| Formula | Symmetry | Functional | Transverse elastic wave velocity in the polycrystal [km s⁻¹] | Elastic-constant Debye temperature T_D [K] |
|---|---|---|---|---|
| Co2MnNi2Pt3 | Cm | MACE-MPA-0 (machine-learned potential) | 2.373 | 334.7 |
| Bi3S2Sc6Te | C2/m | r²SCAN | 2.623 | 303.0 |
| Cu3NiRu5 | Imm2 | PET-OMat-S (machine-learned potential) | 3.025 | 428.9 |
| PdTaV4 | Cmmm | MACE-MPA-0 (machine-learned potential) | 2.495 | 340.6 |